First-principles data

monoclinic hafnium molybdate (space group C2/c) was studied in HSE06 hybrid DFT, where its shortest bond length from Mo to its first coordination sphere equals 1.661 Å and its maximum first-shell bond length around molybdenum equals 2.024 Å.